First-principles data

Q: What does PBEsol give for Ag substituting for Pt in CoPtSi2 (Pmn21) (1 in 8)?
A: The electronic DOS in a window of about ±0.4 eV centered on the Fermi energy is 0.272 states/eV per atom.

Task: estimate the WC result for Ru2Ni3PtAl6 (#8).
Answer: electronic DOS in a window of about ±0.4 eV centered on the Fermi energy 0.397 states/eV per atom

Q: What does RPBE give for a substitutional indium impurity at the bismuth site (InBi) in Li2MgBi (#123) (1 in 8) (remark: doubtful)?
A: The electronic DOS in a window of about ±0.4 eV centered on the Fermi energy is 0.307 states/eV per atom.

Q: What does PBEsol give for NbMo2 (#164) (under +2.4% of biaxial strain in the (0001) plane ({111} on the underlying cubic axes))?
A: The electronic DOS in a window of about ±0.4 eV centered on the Fermi energy is 0.580 states/eV per atom.

Q: What does WC give for Au (Im-3m)?
A: The electronic DOS in a window of about ±0.4 eV centered on the Fermi energy is 0.277 states/eV per atom.

Q: What does r²SCAN give for hexagonal MnTe?
A: The electronic DOS in a window of about ±0.4 eV centered on the Fermi energy is 0.037 states/eV per atom and the maximum spin magnetic moment on a single atom is 4.317 μB.
When it is measured, the ordered moment is 5 μB (NiAs type, for Mn).

Task: estimate the r²SCAN result for neutral antisite mercury on the lanthanum sublattice (HgLa) in LaHg2 (#191) (36-atom cell).
Answer: electronic DOS in a window of about ±0.4 eV centered on the Fermi energy 0.633 states/eV per atom

Task: estimate the PBE result for ordered Hf0.5Ti0.5Si (#26).
Answer: electronic DOS in a window of about ±0.4 eV centered on the Fermi energy 0.370 states/eV per atom

Task: estimate the PBE result for Al2Cu (#10).
Answer: electronic DOS in a window of about ±0.4 eV centered on the Fermi energy 0.313 states/eV per atom

Task: estimate the r2SCAN+rVV10 result for TaWSSe3 (#6).
Answer: electronic DOS in a window of about ±0.4 eV centered on the Fermi energy 0.336 states/eV per atom

Task: estimate the r²SCAN result for a substitutional potassium impurity at the lanthanum site (KLa) (site 1 of 2) in LaY (#156) (7.14% K).
Answer: electronic DOS in a window of about ±0.4 eV centered on the Fermi energy 1.435 states/eV per atom

Task: estimate the r²SCAN result for a neutral palladium vacancy (VPd) in BiPd (#194) (32-atom cell).
Answer: electronic DOS in a window of about ±0.4 eV centered on the Fermi energy 0.465 states/eV per atom